{"compound": "amorphous SiO2 with 4.1 OH/nm²", "system": "MoCl5 adsorbed on a full inhibitor layer of (dimethylamino)trimethylsilane (bound by SiMe3(NMe2) + H* → SiC3H9* + C2H7N; 2.8 per nm²), 1.45 nm² cell", "method": "transition-state theory on rev-vdW-DF2//r2SCAN+rVV10", "remark": "not checked against measurements; one patch of a glass that a learned potential made; the slab has a lower form; with estimated vibrations", "log10 of the rate constant for non-dissociative desorption in s⁻¹ at 250 °C": 13.0}